Simulation summary

Task: estimate the HSE06 hybrid DFT result for Zr₃SSe₂Te₃ (#156) (on the lattice of Pt3SSe2Te3).
Answer: theoretical band gap 0.00 eV